{"formula": "bare Cu(111) vs. methylated amorphous SiO2 standing in for SiOCH, σ(Si-CH3) = 2.8 nm⁻², σ(OH) = 1.4 nm⁻²", "case": "initial uptake of RuO4 after the inhibitor trichloro(propyl)silane (100 Pa; a full layer wherever it stays), precursor pressure of 10 Pa", "xc": "transition-state theory on r2SCAN+rVV10 (no better than guessing on published processes)", "remark": "this method missed its lab check on sticking probabilities; first steps on ideal surfaces, not a film's selectivity; one patch of a glass that a learned potential made; the slab may have a lower form; this approach missed its lab check on selectivity; uptake on Cu(111) is rough; uptake on SiOCH may be too low", "log10 of the uptake rate on Cu(111) over that on SiOCH (150 °C)": 12.9, "log10 of the uptake rate on Cu(111) over that on SiOCH (250 °C)": 10.7}